Computed values

[GGA-PBE] GdSF (No. 129): formation energy per atom = -3.0 eV per atom
[r²SCAN] U4P5S3 (No. 107): formation energy per atom = -1.4 eV per atom
[r²SCAN] La2ZrTiSb2 (No. 115): formation energy per atom = -0.9 eV per atom
[r²SCAN+rVV10] TlAgSe (P63/mmc): formation energy per atom = -0.3 eV per atom; vs measured: TlAgSe (phase not stated): formation enthalpy = -74.3 kJ/mol, or -0.257 eV/atom (298 K, EMF)